Simulation summary

* PtTeSe4, neutral Pt-on-Se antisite (next to 2 Pt and 1 Te) in a sheet, 36-atom cell: SG4 (remark: doubtful) IP 4.9 eV